baddeleyite-type hafnia, O interstitial next to Si substituting for Hf, charge -2, on the O site with 3 Hf at 2.04 to 2.14 Å, atom: Hf with 8 O at 2.04 to 2.34 Å, 1.9 Å from the defect by r2SCAN → Bader charge of Hf (ground state) 2.64 e, change in the Bader charge of Hf (from the perfect crystal) -0.01 e